When AlCo2Fe in #123 is calculated with r²SCAN, the cobalt 3d occupation number per atom is 7.9, the mean energy of the filled cobalt 3d states measured from the Fermi level is -2.10 eV, the iron 3d occupation number per atom is 6.6, the mean energy of the filled iron 3d states measured from the Fermi level is -3.21 eV, the aluminum 3p occupation number per atom is 2.5 and the mean energy of the filled aluminum 3p states measured from the Fermi level is -4.08 eV. We ran r2SCAN+U on CuO6SeZn2 in #15 and found that its copper 3d occupation number per atom is 9.2, its occupied Cu 3d band centre relative to the VBM is -3.27 eV, its zinc 3d occupation number per atom is 9.9, its occupied Zn 3d band centre relative to the VBM is -4.93 eV, its selenium 4p occupation number per atom is 1.4 and its occupied Se 4p band centre relative to the VBM is -7.15 eV. We ran r²SCAN on Fe4NiTi5 in #123 and found that its titanium 3d occupation number per atom is 2.9, its mean energy of the filled titanium 3d states measured from the Fermi level is -2.24 eV, its iron 3d occupation number per atom is 6.9, its mean energy of the filled iron 3d states measured from the Fermi level is -1.94 eV, its nickel 3d occupation number per atom is 8.8 and its mean energy of the filled nickel 3d states measured from the Fermi level is -2.62 eV. When In4Mg5Sn in #123 is calculated with r²SCAN, the tin 5p occupation number per atom is 3.3 and the mean energy of the filled tin 5p states measured from the Fermi level is -3.25 eV. When Ag2Au in I4/mmm is calculated with r²SCAN, the silver 4d occupation number per atom is 9.9, the mean energy of the filled silver 4d states measured from the Fermi level is -4.72 eV, the gold 5d occupation number per atom is 9.8 and the mean energy of the filled gold 5d states measured from the Fermi level is -4.36 eV. We ran r²SCAN on PdZn2Zr in #63 and found that its zirconium 4d occupation number per atom is 3.3, its mean energy of the filled zirconium 4d states measured from the Fermi level is -1.99 eV, its palladium 4d occupation number per atom is 9.4, its mean energy of the filled palladium 4d states measured from the Fermi level is -3.64 eV, its zinc 3d occupation number per atom is 9.9 and its mean energy of the filled zinc 3d states measured from the Fermi level is -7.34 eV. We ran r²SCAN on VMo2B2 in Cmmm and found that its vanadium 3d occupation number per atom is 3.8, its mean energy of the filled vanadium 3d states measured from the Fermi level is -2.22 eV, its molybdenum 4d occupation number per atom is 5.2, its mean energy of the filled molybdenum 4d states measured from the Fermi level is -3.51 eV, its boron 2p occupation number per atom is 2.5 and its mean energy of the filled boron 2p states measured from the Fermi level is -5.33 eV. When CaGe2Mn in #11 is calculated with r²SCAN, the manganese 3d occupation number per atom is 5.7, the mean energy of the filled manganese 3d states measured from the Fermi level is -2.97 eV, the germanium 4s occupation number per atom is 1.5, the mean energy of the filled germanium 4s states measured from the Fermi level is -9.02 eV, the germanium 4p occupation number per atom is 3.4 and the mean energy of the filled germanium 4p states measured from the Fermi level is -3.14 eV. We ran r2SCAN+U on MnV2O6 in C2/m and found that its manganese 3d occupation number per atom is 5.1, its occupied Mn 3d band centre relative to the VBM is -2.52 eV, its vanadium 3d occupation number per atom is 2.9, its occupied V 3d band centre relative to the VBM is -4.41 eV, its oxygen 2p occupation number per atom is 4.8 and its occupied O 2p band centre relative to the VBM is -3.58 eV. We ran r2SCAN+U+rVV10 on CsAgMn2Cl6 in C2/c and found that its cesium 5p occupation number per atom is 6.0, its occupied Cs 5p band centre relative to the VBM is -6.88 eV, its silver 4d occupation number per atom is 9.9, its occupied Ag 4d band centre relative to the VBM is -1.72 eV, its manganese 3d occupation number per atom is 5.2 and its occupied Mn 3d band centre relative to the VBM is -3.13 eV. We ran r²SCAN on MgRhZn4 in Pmma and found that its rhodium 4d occupation number per atom is 8.9, its mean energy of the filled rhodium 4d states measured from the Fermi level is -2.39 eV, its zinc 3d occupation number per atom is 10 and its mean energy of the filled zinc 3d states measured from the Fermi level is -7.48 eV. We ran r²SCAN on Gd2GeO5 in #15 and found that its gadolinium 5d occupation number per atom is 1.1, its occupied Gd 5d band centre relative to the VBM is -2.23 eV, its gadolinium 4f occupation number per atom is 7.1, its occupied Gd 4f band centre relative to the VBM is -2.02 eV, its germanium 4s occupation number per atom is 0.5 and its occupied Ge 4s band centre relative to the VBM is -6.48 eV. When AuBa2GePd6 in #12 is calculated with r²SCAN, the barium 5p occupation number per atom is 6.0, the mean energy of the filled barium 5p states measured from the Fermi level is -13.37 eV, the palladium 4d occupation number per atom is 9.5, the mean energy of the filled palladium 4d states measured from the Fermi level is -2.55 eV, the gold 5d occupation number per atom is 9.7 and the mean energy of the filled gold 5d states measured from the Fermi level is -4.30 eV. We ran r²SCAN on CoEr2Si2 in #12 and found that its erbium 5d occupation number per atom is 2.2, its mean energy of the filled erbium 5d states measured from the Fermi level is -2.46 eV, its cobalt 3d occupation number per atom is 7.9, its mean energy of the filled cobalt 3d states measured from the Fermi level is -1.93 eV, its silicon 3p occupation number per atom is 3.0 and its mean energy of the filled silicon 3p states measured from the Fermi level is -2.93 eV. We ran r²SCAN on Ga2InNi9 in #123 and found that its nickel 3d occupation number per atom is 8.8, its mean energy of the filled nickel 3d states measured from the Fermi level is -1.90 eV, its indium 5s occupation number per atom is 1.3, its mean energy of the filled indium 5s states measured from the Fermi level is -6.75 eV, its indium 5p occupation number per atom is 2.4 and its mean energy of the filled indium 5p states measured from the Fermi level is -4.12 eV. We ran r²SCAN on BiIr2SbZr2 in #6 and found that its zirconium 4d occupation number per atom is 3.0, its occupied Zr 4d band centre relative to the VBM is -2.14 eV, its iridium 5d occupation number per atom is 8.1, its occupied Ir 5d band centre relative to the VBM is -2.70 eV, its bismuth 6s occupation number per atom is 1.6 and its occupied Bi 6s band centre relative to the VBM is -11.53 eV. We ran r²SCAN on OSc2Y2 in #123 and found that its yttrium 4d occupation number per atom is 2.2, its mean energy of the filled yttrium 4d states measured from the Fermi level is -1.09 eV, its scandium 3d occupation number per atom is 1.6, its mean energy of the filled scandium 3d states measured from the Fermi level is -1.00 eV, its oxygen 2p occupation number per atom is 4.9 and its mean energy of the filled oxygen 2p states measured from the Fermi level is -5.77 eV. When Ir5MgV4 in #123 is calculated with r²SCAN, the vanadium 3d occupation number per atom is 3.8, the mean energy of the filled vanadium 3d states measured from the Fermi level is -2.45 eV, the iridium 5d occupation number per atom is 8.0 and the mean energy of the filled iridium 5d states measured from the Fermi level is -3.45 eV. We ran r²SCAN on Cu2La2Y in #127 and found that its lanthanum 5d occupation number per atom is 2.5, its mean energy of the filled lanthanum 5d states measured from the Fermi level is -1.59 eV, its lanthanum 4f occupation number per atom is 0.1, its mean energy of the filled lanthanum 4f states measured from the Fermi level is -1.29 eV, its yttrium 4d occupation number per atom is 1.9 and its mean energy of the filled yttrium 4d states measured from the Fermi level is -1.14 eV. When orthorhombic silver sulfocyanide in #58 is calculated with r²SCAN, the silver 4d occupation number per atom is 9.9, the occupied Ag 4d band centre relative to the VBM is -2.68 eV, the carbon 2p occupation number per atom is 2.1, the occupied C 2p band centre relative to the VBM is -4.97 eV, the nitrogen 2p occupation number per atom is 3.7 and the occupied N 2p band centre relative to the VBM is -4.45 eV. When FeLaO4 in #141 is calculated with r2SCAN+U, the lanthanum 5d occupation number per atom is 1.1, the occupied La 5d band centre relative to the VBM is -3.53 eV, the lanthanum 4f occupation number per atom is 0.2, the occupied La 4f band centre relative to the VBM is -2.54 eV, the iron 3d occupation number per atom is 5.7 and the occupied Fe 3d band centre relative to the VBM is -5.45 eV. We ran r2SCAN+rVV10 on C10H14N3NaO5S in P-1 and found that its hydrogen 1s occupation number per atom is 0.6, its occupied H 1s band centre relative to the VBM is -6.85 eV, its sulfur 3p occupation number per atom is 4.4 and its occupied S 3p band centre relative to the VBM is -1.33 eV. We ran r2SCAN+rVV10 on Bi2In in #139 and found that its indium 5s occupation number per atom is 1.4, its mean energy of the filled indium 5s states measured from the Fermi level is -4.83 eV, its indium 5p occupation number per atom is 1.8, its bismuth 6s occupation number per atom is 1.8, its mean energy of the filled bismuth 6s states measured from the Fermi level is -10.69 eV and its bismuth 6p occupation number per atom is 3.0. When C6H12N2O7Te in P-1 is calculated with r2SCAN+rVV10, the nitrogen 2p occupation number per atom is 3.9, the occupied N 2p band centre relative to the VBM is -4.30 eV, the tellurium 5s occupation number per atom is 0.8, the occupied Te 5s band centre relative to the VBM is -10.47 eV, the tellurium 5p occupation number per atom is 1.4 and the occupied Te 5p band centre relative to the VBM is -6.12 eV.